First-principles data

Cd4S3O (space group P-43m) was studied in PBEsol, where its density equals 5.258 g/cm³, its mean distance to the nearest neighbour equals 2.334 Å, its lattice constant a equals 5.619 Å, its mean distance from O to its 4 nearest neighbours equals 2.230 Å and its mean distance from S to its 4 nearest neighbours equals 2.508 Å.
Within PBE, a neutral Ga vacancy (next to 1 As and 3 P) in Ga2Al3P2As3 (space group Cm) (30-atom cell) is found to have a mean outward shift of the defect site's first shell of neighbours of -0.067 Å and a largest shift of a host atom of 0.156 Å.
Within MACE-MPA-0+D3(BJ) (machine-learned potential), Nb substituting for W in WMoSe3Te (space group P3m1) (1 in 4) is found to have a substitution energy of -0.9 eV.
Within MACE-MPA-0+D3(BJ) (machine-learned potential), the ordered Al0.75In0.25As0.25Sb0.75(11-20) surface (space group R3m) (13.0 Å film) is found to have a surface energy of 0.9 J/m2.
Within PBE, the (010) surface of CoFe (space group Imma) (4.0 Å film) is found to have a net magnetic moment of 2.3 μB/atom.
ordered Sc0.5Ga0.25Al0.25N (space group Cm) was studied in PBE, where its mean electronic relative permittivity equals 8.692 and its long-wavelength refractive index (mean over directions) equals 2.948.
Within PBE, the MnP-type tungsten monophosphide(100) surface (space group Pnma) (11.5 Å film) is found to have a mean distance to the nearest neighbour of 2.461 Å, a distance between the film's outermost nuclei of 10.37 Å and a shortest distance between two atoms of 2.428 Å.
Within LDA, fcc indium metal is found to have a density of states within about 0.2 eV of the Fermi level of 0.420 states/eV per atom and a mean Fermi velocity of 15.06 10⁵ m/s.
Within PBEsol, cubic perovskite rubidium trifluoromanganate (remark: not the ground state) is found to have a volume of 15 Å³/atom.
A neutral Hf vacancy in a sheet of HfSSe (36-atom cell) was studied in PBE, where its electron affinity equals 6.1 eV.
Within PBE+D3(BJ), W2MoVS8 (space group Pmm2) is found to have a lattice constant a of 3.151 Å, a lattice constant b of 11.90 Å and a lattice constant c of 5.461 Å.
The (101) surface of γ-TiAl (space group P4/mmm) (11.5 Å film) was studied in LDA, where its density of states within about 0.2 eV of the Fermi level equals 1.220 states/eV per atom.
Within PBEsol, K3NaTe2O8 (space group P-3m1) is found to have a volume of 17 Å³/atom.
Al5GaSb2As4 (space group P3m1) was studied in r2SCAN+D3(BJ), where its mean electron effective mass equals 0.11 m_e.
the Si3Ge2Sn(11-20) surface (space group P3m1) (4.0 Å film, hydrogen-capped) was studied in LDA, where its electron affinity equals 3.1 eV.
A (10-10)-oriented slab of zinc monosulfide (about 10 Å thick, with Te for the outermost S) was studied in HSE06, where its electron affinity equals 3.0 eV.
The (11-20) surface of CaGa2As2 (space group R-3m) (8.1 Å film) was studied in r²SCAN, where its ionization energy equals 3.9 eV.
Within PBE+D3(BJ), a neutral Sr vacancy in fluorite-type SrCl2 (space group Fm-3m) (24-atom cell) (remark: doubtful: the moment doesn't fit the electron count, so bands are partly filled on this k-mesh) is found to have a net spin moment of the cell of 1.621 μB and a largest spin moment on one atom of 0.116 μB.
The (110) surface of SrPdPtAs2 (space group P4/nmm) (4.4 Å film) was studied in PBEsol, where its surface energy equals 0.8 J/m2.
A two-dimensional crystal of ordered In0.5Ga0.5S (space group R3m) (1 layer) was studied in PBE+D3(BJ), where its cleavage energy equals 0.3 J/m2.
Within PBE, the (010) surface of CoCuSi2 (space group Pmn21) (5.2 Å film) (remark: doubtful: it includes the strain energy of another functional's geometry) is found to have a surface energy of 1.8 J/m2.
The (010) surface of BaSeS (space group Cc) (9.9 Å film) was studied in HSE06@PBE, where its computed band gap equals 2.2 eV.
Within PBE, the (110) surface of AlN (space group F-43m) (18.6 Å film) is found to have an electron affinity of 2.8 eV. In the lab, AlN (P63mc) shows an electron affinity of 1.9 eV.
Within PBEsol, the cubic CsO4Cl(001) surface (4.0 Å film) is found to have an ionization energy of 6.7 eV.